First-principles data

Calculations on monoclinic AcOsSi2 (space group P2_1/m) with r2SCAN yield an average Bader volume of Ac of 23.7 Å³, an average Bader volume of Os of 23.3 Å³ and an average Bader volume of Si of 17.4 Å³.